At the r2SCAN+U level, cerium oxide fluoride [R3̄m] shows a site moments (Ce) of 0.94 μB.
At the r²SCAN level, Rh₆LaSiSb₃ [P6̄m2] shows a permittivity at 633 nm (ε1) of 8.2 and a permittivity at 633 nm (ε2) of 22.
According to r²SCAN, orthorhombic perovskite lead(II) zirconate [Pbam] has an electrons per atom (filled shells, Pb 6s) of 1.8, a band centre from the valence band top (filled shells, Pb 6s) of -5.57 eV, an electrons per atom (filled shells, Pb 6p) of 0.9, a band centre from the valence band top (filled shells, Pb 6p) of -3.02 eV, an electrons per atom (filled shells, Zr 4d) of 1.8 and a band centre from the valence band top (filled shells, Zr 4d) of -3.38 eV.
At the r2SCAN+rVV10 level, K2Tl3InCl6 [C2/m] shows an energy above hull of 46 meV/atom, a cohesive energy of 3.12 eV/atom, a density of 4.48 g/cm³ and a formation energy with spin-orbit coupling of -1.457 eV/atom.